Formula  Case  Method  Remark  Cd–Te distance to the 4 nearest Te neighbors [Å]  Cd–Te stretching force constant for the 4 nearest Te neighbors [eV/Å²]
ZnTe (zinc telluride)  Cd substituting for Zn, uncharged  DFT-PBEsol  a lower structure may have been missed; this charge state may not be the stable one  2.77  4.2